We ran rev-vdW-DF2 on the reaction Al(acac)I* → AlI* + acac* on Al-terminated θ-CuAl2(001) (acac: acetylacetonate) (remark: the surface itself rearranges) and found that its r(Al···O) of the scissile bond in the transition structure is 2.70 Å, its TS imaginary mode frequency with a frozen slab (absolute value) is 73 cm-1 and its change in forward activation energy on including zero-point energy is -0.04 eV.